Computed values

Task: estimate the AM05 result for neutral V_O in K2MoO2S2 (space group C2/c) (28-atom cell, chemical potentials of the pure elements) (remark: doubtful: it includes the strain energy of another functional's geometry).
Answer: energy of formation 4.51 eV

Q: What does PET-OMat-S+D3(BJ) (machine-learned potential) give for neutral Mg_Te (site 4 of 4) in Mg2Zn5Te7 (space group Imm2) (28-atom cell, chemical potentials of the pure elements)?
A: The energy of formation is 3.10 eV.

Task: estimate the r2SCAN+D3(BJ) result for a neutral Te vacancy in Ag2ZnSiTe4 (space group I-42m) (32-atom cell, from the pure elements).
Answer: energy of formation 2.09 eV

Task: estimate the DFT-r2SCAN result for neutral V_Ru in RuSe2 (space group Pa-3) (supercell of 24 atoms, under selenium-rich conditions).
Answer: energy of formation 1.25 eV

Task: estimate the DFT-HSE06 result for a neutral Au vacancy (site 2 of 3) in PtAu3 (space group C2/m) (32-atom cell, Pt-rich) (remark: doubtful: it includes the strain energy of another functional's geometry).
Answer: energy of formation 1.05 eV

Q: What does DFT-HSE06 give for neutral Au_i in Au2Zn3Sn2 (space group P63/mmc) (42-atom cell, chemical potentials of the pure elements) (remark: doubtful: it includes the strain energy of another functional's geometry)?
A: The energy of formation is 0.79 eV.

Task: estimate the DFT-PBEsol result for neutral V_Sc in ScZrRh6 (space group P4/mmm) (32-atom cell, chemical potentials of the pure elements).
Answer: energy of formation 4.86 eV

Task: estimate the DFT-HSE06 result for a neutral N vacancy (site 1 of 3) in AlB3N3As (space group Pm) (32-atom cell, from the pure elements) (remark: doubtful: it includes the strain energy of another functional's geometry).
Answer: energy of formation 2.78 eV

Q: What does MACE-MPA-0 (machine-learned potential) give for neutral V_Cr in CrHfCN (space group Cm) (32-atom cell, chemical potentials of the pure elements)?
A: The energy of formation is 2.10 eV.

Task: estimate the PET-OMat-S (machine-learned potential) result for neutral Co_Te in La6CoTe2 (space group P31m) (27-atom cell, chemical potentials of the pure elements).
Answer: energy of formation 3.80 eV

Task: estimate the DFT-r2SCAN result for neutral Ga_i in ordered In0.875Ga0.125Te (space group C2) (32-atom cell, chemical potentials of the pure elements) (remark: doubtful: it includes the strain energy of another functional's geometry).
Answer: energy of formation 2.02 eV

Task: estimate the r2SCAN+D3(BJ) result for a neutral Ti vacancy in Ti2MoCu (space group Fm-3m) (32-atom cell, from the pure elements).
Answer: energy of formation 3.31 eV